amorphous mixed oxide of indium, gallium and zinc in the atomic proportions 3:2:1, Ga atom (bonded to 5 O; 3.32 Å from the defect) at an O vacancy holding one H (charge -1; as H on metal; the missing O was bonded to 2 In and 1 Ga; nearest metals Ga at 1.7 Å, In at 1.8 Å, In at 2.2 Å, Ga at 3.1 Å and Ga at 3.4 Å) by LAK on r2SCAN geometries (remark: such values missed their lab check; a learned potential made the glass; it may ionize in a larger cell; metals trap two of the electrons, and in HSE06 such forms are almost never as stable as charge +1) -> ⁷¹Ga QCC (C_Q) 16.3 MHz
Ta4N5 in No. 87, interstitial Be diffusion by RPBE on r2SCAN geometries (remark: not checked against measurements; a lower path may be missing) -> activation energy for migration in the [001] direction 4.40 eV, upper bound on the migration barrier for three-dimensional diffusion 4.40 eV, solution energy at the highest saddle point, relative to bulk Be 5.38 eV
reaction of gaseous Ta((CH3)3CN)(N(CH3)2)3 and SiH2Cl2 to Ta((CH3)3CN)(N(CH3)2)2(SiHCl2) plus HN(CH3)2 by PBE0-D3(BJ)//ωB97X-D3(BJ) (remark: not checked against measurements) -> molar reaction enthalpy Δ_rH at T = 298 K 43.9 kJ/mol
ligand-exchange pathway from SiCl3CH3 + Al(CH3)3 to SiCl2(CH3)2 + Al(CH3)2Cl in the gas phase by r2SCAN-D4//ωB97X-D3(BJ) (remark: not checked against measurements) -> ΔH‡(298 K) relative to separated reactants on the singlet surface 72.0 kJ/mol
1st TS of Al-Sb scission in AlSb wet etching (etchant HBr, water solvent, cluster model AlCl2(H2O)-SbH2), 3 further explicit waters, etchant at 1 mol/L, its parts already together, direct path with no adduct; at this point: H transfer by ωB97M-V/SMD//B3LYP-D4 -> Wiberg bond order (WBO) of the aluminum–antimony bond to the leaving group 0.78, q_IAO(central Al) 0.99 e, IAO charge q(Sb) of the leaving atom 0.31 e
amorphous gallium zinc oxide with an atomic Ga:Zn ratio of 1:2, O atom (bonded to 1 Ga and 2 Zn; 2.39 Å from the defect) at interstitial H (charge -1; as a hydroxyl; nearest metals Ga at 2.5 Å, Zn at 2.6 Å, Ga at 2.7 Å, Zn at 2.7 Å and Zn at 2.7 Å) by HSE06 on r2SCAN geometries (remark: such values missed their lab check; a learned potential made the glass; metals trap two of the electrons, and in HSE06 such forms are almost never as stable as charge +1) -> electric quadrupole coupling constant C_Q of the O-17 nucleus 4.48 MHz
gas-phase dissociation ScCl3(NCMe) → ScCl2(NCMe) + Cl, NCMe: acetonitrile by CCSD(T)//ωB97X-D3(BJ) (remark: not checked against measurements) -> energy required to break the bond at T = 0 K 5.16 eV
beta-silicon nitride in No. 176, Ir_Si, charge -2, spin 1/2, about C1 symmetry, nucleus: Si with 4 N at 1.64 to 1.76 Å, 3.14 Å from the atom with the most spin by DD-PBE0 on HSE06 geometries (remark: the ground state is unsure; the isotropic part lacks core polarization) -> Fermi-contact hyperfine coupling a for silicon-29 8.91 MHz, anisotropic HF interaction constant b for ²⁹Si (defined by A∥ = a + 2b) -0.97 MHz